Zn3Pt2Pd3 (space group Immm) by r²SCAN → bulk modulus 179 GPa
C24H27NO6 (space group P1) by r2SCAN+rVV10 shifted to the HSE06 gap → threshold energy for direct absorption of 1 per micrometer 3.62 eV, computed offset of the absorption onset above the band gap 0.01 eV, threshold energy for direct absorption of 10 per micrometer 3.62 eV, α_dir(589 nm) 0.00 per μm, ideal solar cell efficiency for a 0.5 μm thick absorber with direct absorption only 0.8 %
RhNi8Y3 (space group R-3m) by r²SCAN → 11 component of the elastic stiffness tensor in Voigt notation 229 GPa, 12 component of the elastic stiffness tensor in Voigt notation 120 GPa, 13 component of the elastic stiffness tensor in Voigt notation 98.2 GPa, 33 component of the elastic stiffness tensor in Voigt notation 233 GPa, 44 component of the elastic stiffness tensor in Voigt notation 59.2 GPa, 14 component of the elastic stiffness tensor in Voigt notation 13.2 GPa
PdRh4Hf5 (space group P4/mmm) by r²SCAN → CIELAB lightness 73, CIELAB red-green coordinate a* 17, b* 24, C* value in CIELAB color space 29